DFT results

[GGA-PBEsol] Lu4ZrO4Se4 (C2/m): me* = 0.26 m_0
[GGA-PBEsol] Mn2Fe2PdNi11 (Amm2), -1% (100) biaxial strain: lattice parameter a = 3.565 angstrom, cell length b = 14.02 angstrom, c = 7.002 angstrom, density = 9.239 g/cm³, average nearest-neighbor distance = 2.434 angstrom, shortest bond length from Fe to its first coordination sphere = 2.418 angstrom
[PET-OMAD-S (machine-learned potential)] hexagonal close-packed Rh, uniaxially strained by -0.5% along [0001]: E(ε) − E(0) = 0.320 meV per atom, uniaxial normal stress (compression negative) = -1.535 GPa
[revTPSS] InS, nanosheet, biaxial strain ε∥ = +0.8%: calculated min. direct gap = 2.051 eV